Computed values

PdSO4 (C2/c), (11-1) surface, ending in O over SO by DFT (r2SCAN) -> unoccupied surface-state position below the conduction band edge 0.11 eV, direction-averaged surface stress (tensile positive) -0.4 N/m
stannite-type Cu2FeGeSe4, (101) surface plane, top layer a half layer of Ge, then Se by DFT (r2SCAN) -> unoccupied surface-state position below the conduction band edge 0.23 eV, direction-averaged surface stress (tensile positive) 0.6 N/m
CaVO2 (R-3m), (01-15) surface, ending in half a plane of O over half a plane of V, half a plane of O and Ca by r2SCAN+U -> unoccupied surface-state position below the conduction band edge 1.19 eV, direction-averaged surface stress (tensile positive) 0.0 N/m
orthorhombic O2Te (Ima2, orthorhombic), (010) surface plane, top layer O, then O2Te by DFT (r2SCAN) -> unoccupied surface-state position below the conduction band edge 0.21 eV, direction-averaged surface stress (tensile positive) 0.0 N/m